Calculated properties

crystal  symmetry  case  theory  remark  result
wurtzite AlN co-doped with Li (8.33% of cation sites) and Ta (8.33% of cation sites)  -  zero stress, single Al40Li4Ta4N48 SQS, homogeneous polarization switching via the nonpolar h-BN-like phase  HSE06 on r2SCAN+rVV10 geometries  -  calculated E_g (at the transition state) 1.98 eV
a-ZrO2  -  reaction Zr-O + H2S → Zr-SH + H-O of one molecule with one Zr-O bond, averaged over 2 representative bonds  r2SCAN+rVV10  barely checked against measurements; a learned potential made the glass; probably about 0.2 eV too low, to judge by coupled cluster on molecules; the search is unsure in glasses with a metal; many such bonds gave no path; the molecule may have easier ways to react; at some sites the attacked bond doesn't fully break; at some sites a higher saddle may lie on the way  ΔE‡ (relative to the separated gas molecule and glass) 3.43 eV
amorphous In-Ga-Zn oxide (In:Ga:Zn = 2:1:1)  -  In atom (bonded to 6 O; 3.32 Å from the defect) at an O vacancy with one H 2.6 Å away (charge -1; as H on metal; the missing O was bonded to 3 In; the metals nearest to the vacant site are In at 1.7 Å, In at 1.8 Å, In at 2.3 Å, In at 3.1 Å and Ga at 3.4 Å)  HSE06 on r2SCAN geometries  such values missed their lab check, which had only other elements; a learned potential made the glass; it may ionize in a larger cell; metals trap two of the electrons, and in HSE06 such forms are almost never as stable as charge +1  QCC C_Q for In-115 235 MHz
gaseous Ru(vtms)(CO)4⁺  -  doublet, cation of: tetracarbonyl(vinyltrimethylsilane)ruthenium  ωB97X-D3(BJ)  -  Hirshfeld charge on Ru 0.34 e; Hirshfeld charge on the vinyltrimethylsilane ligand 0.26 e; least positive net Hirshfeld charge on one coordinated CO 0.09 e; most positive Hirshfeld charge on a single CO ligand 0.12 e; integrated spin density on the Ru atom (Hirshfeld partitioning) 0.61; Hirshfeld spin population on the vinyltrimethylsilane ligand 0.13
InGaZnO4  P2/m  W_In-Li_Zn pair, Ga and Zn ordered in rows, charge +1, spin 1/2, on the In site with 6 O at a mean 2.19 Å, about C1 symmetry, nucleus: In with 6 O at 2.14 to 2.26 Å, 3.34 Å from the atom with the most spin  r2SCAN on HSE06 geometries  sensitive to the k-mesh; the isotropic part lacks core polarization  ¹¹⁵In isotropic hyperfine constant 490 MHz; ¹¹⁵In dipolar hyperfine coupling T (A∥ = A_iso + 2T) 5.32 MHz
Au/Ta(110), single adatom at a close-packed step  -  -  r2SCAN+rVV10  this method missed its lab check on barriers; the program warned about an electronic state; the slab's magnetism may be an artefact  upper-terrace diffusion barrier (hopping) 0.431 eV; downhill hopping barrier across the step, from the upper edge 0.452 eV; saddle-point energy for hopping down the step relative to the terrace-diffusion saddle point 0.213 eV; interlayer diffusion barrier by the exchange (push-out) mechanism, from the upper step edge 0.945 eV; ΔE_ES for the exchange mechanism, E_TS(descent) − E_TS(terrace) 0.706 eV
Sb/Ni(100), single adatom at a close-packed step  -  -  RPBE  -  distance to the closest Ni atom at the foot of the step 2.60 Å; AIM atomic charge at the step's foot 0.17 e; absolute value of the Hirshfeld magnetic moment at the step's foot 0.02 μB
TaN(100) (cubic, clean, distorted)  -  surface Ta atom (bonded to 5 N, and to F of the adsorbate; 0.6 Å below the adsorbate-free surface's top heavy atom; one of 3 alike) beside intact adsorbed WF6, surface concentration Γ = 0.65 nm⁻²  r2SCAN ΔSCF on r2SCAN+rVV10 geometries  its lab check passed, but had no case like this; the thin slab distorts; the surface is metastable, as it has a lower form; a lower magnetic state wasn't used; the slab is probably too thin, so it may be 0.4 eV off; a bond of the surface opens  ΔBE(Ta 4f7/2) vs. the substrate peak 0.11 eV; Ta 4f7/2 XPS shift due to initial-state effects, measured from the substrate's own peak -0.03 eV; final-state contribution to the Ta 4f7/2 core-level shift relative to the substrate peak 0.14 eV
Ru(EtCp)2 adsorbed on Ru(10-15) precovered with 1.2 (EtCp) per nm²  -  in-plane cell area 1.69 nm²  rev-vdW-DF2  an adsorbate's ring lies on the surface, and has nearly left its metal; an adsorbed state may be short-lived  internal Ru-H bond length of the adsorbate 1.86 Å; internal C-H bond length of the adsorbate 1.17 Å
six-coordinate site of α-AlF3(01-12)  -  reaction Al* + CH3CN(g) → Al(CH3CN)* at a top Al atom (originally bonded to 6 F), surface area of 1.92 nm² per cell  RPBE//r2SCAN+rVV10  not checked against measurements; a state may be metastable  reaction energy for uptake of the ligand -0.75 eV
amorphous 1:2:1 indium-gallium-zinc oxide  -  O atom (neighbours Ga at 1.94 Å (which has 4 O), Ga at 2.12 Å (5 O), In at 2.15 Å (6 O), In at 2.30 Å (4 O); 2.18 Å from the defect) at an O vacancy with one H 3.5 Å away (charge -1; as H on metal; the missing O was bonded to 1 In and 2 Ga; the metals nearest to the vacant site are In at 1.5 Å, Ga at 1.7 Å, In at 2.6 Å, Ga at 2.9 Å and Ga at 3.2 Å)  LAK on r2SCAN geometries  such values missed their lab check; a learned potential made the glass; metals trap two of the electrons, and in HSE06 such forms are almost never as stable as charge +1  electric quadrupole coupling constant C_Q of the O-17 nucleus 0.99 MHz; electric-field-gradient (EFG) asymmetry η 0.61
ordered PbZr0.5Ti0.5O3  R3m  point defect Ni_Ti, μ_i = μ_i(pure element) for every species  r2SCAN with HSE06 band edges  not checked against measurements  formation energy with the Fermi level at midgap 6.64 eV; energetically most favorable charge state, Fermi level halfway between VBM and CBM -2 e
Ti5Si3  P6_3/mcm  Sb diffusion via vacancies, starting from an Sb_Ti–V_Ti pair, whose minimum-energy arrangement puts Sb on the Si sublattice  RPBE on r2SCAN geometries  not checked against measurements; the host rearranges differently round the pair and the lone vacancy  binding energy of the solute–vacancy pair (positive values mean binding) 0.40 eV
CH3CH2I* → C2H5* + I* on Mo(110) precovered with 10.7 F/nm²  -  in-plane cell area 1.12 nm²  rev-vdW-DF2  the layer has a lower arrangement that the search missed; the layer rearranges into a higher form than its reference, and a lower one may exist; further bonds break past the saddle  TS C···I distance (bond cleavage) 2.99 Å; ν_imag of the transition state (magnitude, slab frozen) 80 cm⁻¹; q_Bader(ads) at the TS -0.11 e; zero-point energy contribution to the forward activation barrier -0.13 eV
a-Ga2O3  -  reaction Ga-O + HBr → Ga-Br + H-O of one molecule with one Ga-O bond, prior to the molecule's arrival, at one 1.96 Å Ga–O bond chosen for a low transition state, attacked Ga bonded to 5 O, leaving O bonded to 3 Ga at 95° and 106° to it  r2SCAN+rVV10  a learned potential made the glass  Bader charge on Ga at the site of attack 1.94 e; partial charge (Bader) on the leaving O -1.29 e
interstitial O near the interface of SiO2 on Si0.75Ge0.25(001) strained to Si  -  1.7 Å into the Si0.75Ge0.25 from interface 1, bonded to 3 Si at charge +2, bonded to 2 Si at charge 0, Fermi level at the VBM of Si0.75Ge0.25, against O2 molecules  HSE  one site in one model; not checked against measurements  formation energy of the defect with charge q = +2 -3.11 eV; formation energy of the defect with charge q = 0 -4.29 eV
wurtzite AlN  -  Zn_Al-Ti_Al pair, charge +1, spin 1/2, about Cs symmetry, nucleus: N with 3 Al at 1.85 to 1.88 Å and 1 Zn at 1.95 Å, 3.29 Å from the atom with the most spin, mean of 2 alike  DD-PBE0 on HSE06 geometries  -  ¹⁴N isotropic hyperfine coupling constant 2.71 MHz; axial part b of the ¹⁴N hyperfine interaction (A∥ = a_iso + 2b) 3.64 MHz; e²Qq/h (¹⁴N) 1.14 MHz; atomic spin population (Voronoi partitioning) 0.068 electrons
Si(001) with an overlayer of SiO2 (model 3)  -  added N atom (bonded to 1 H at 1.01 Å and 2 Si at 1.68 to 1.71 Å; 1.1 Å into the Si from the interface) at a regular Si-Si bond with added NH (charge 0; 1.2 Å into the Si from the interface) in a stack  r2SCAN ΔSCF on HSE06 geometries  atoms' shifts narrowly missed their lab check; one small model of the interface  N 1s peak position in binding energy (zero at the Si VBM, one-point experimental calibration) 397.21 eV
dissociation of adsorbed Si3H8 into adsorbed SiH3SiH2SiH2 and adsorbed H on the Si-terminated (011) surface of IrSi (b < a < c setting) precovered with 7.6 Si per nm²  -  in-plane cell area 1.57 nm²  RPBE//rev-vdW-DF2  the reactant is unbound in this method, so this means little  activation energy from the adsorbed reactant 0.41 eV
CH4* on Al/Ir-terminated IrAl(110) precovered with 7.8 CH3/nm²  -  in-plane cell area 1.02 nm²  rev-vdW-DF2  -  internal C-H bond length of the adsorbate 1.10 Å
etch reaction of GeH(GeH3)2-GeH3 with NH4⁺/HF2⁻ (germanium cluster model, Ge-Ge bond breaking, aqueous)  -  microsolvated by 3 additional H2O, c(preassociated etchant) = 1 mol/L, direct path without an adduct  ωB97M-V/SMD//B3LYP-D4  this method missed its lab check; no saddle was found, so a constrained structure stands in for it  Gibbs free energy change from the isolated reactants to the first transition state, where the germanium–fluorine bond forms and the germanium–germanium bond breaks, at 25 °C 156.6 kJ/mol
a-TeO2  -  reaction Te-O + H2O → Te-OH + H-O of one molecule with one Te-O bond, at a typical Te–O–Te linkage of 119°, breaking bond 2.02 Å, target Te bonded to 4 O, leaving O to 2 Te  r2SCAN on r2SCAN+rVV10 geometries  the same calculation in r2SCAN+rVV10 missed its lab check on reaction energies; a learned potential made the glass; the attacked bond doesn't fully break  ΔE_r with respect to the isolated gas molecule and the empty glass host (exothermic if < 0) 0.60 eV
the reaction PH* → H* + P* on Al/Cu-terminated θ-CuAl2(101)  -  -  harmonic transition-state theory on RPBE//rev-vdW-DF2  -  base-10 logarithm of the forward reaction rate constant in s⁻¹ at 200 °C 7.8; base-10 logarithm of the forward reaction rate constant in s⁻¹ at 300 °C 8.7; base-10 logarithm of the forward reaction rate constant in s⁻¹ at 400 °C 9.3; log10 k_b (s⁻¹ per site, unit coverages) at 300 °C 6.5
amorphous Ga-Zn oxide (Ga:Zn = 1:1)  -  Zn atom (bonded to 4 O; 2.99 Å from the defect) at an O vacancy holding one H (charge -1; as H on metal; the missing O was bonded to 2 Ga and 1 Zn; nearest metals Ga at 1.8 Å, Ga at 1.8 Å, Zn at 2.4 Å, Zn at 3.0 Å and Zn at 3.3 Å)  r²SCAN  not checked against measurements; a learned potential made the glass; metals trap two of the electrons; without the cell's charged background, about 0.2 eV higher per unit of positive charge; with the core hole its sign may differ  initial-state Zn 1s binding energy relative to the average for zinc in the defect-free film -0.33 eV; initial-state Zn 1s core-level shift (CLS) from the same atom's binding energy in the pristine structure -0.13 eV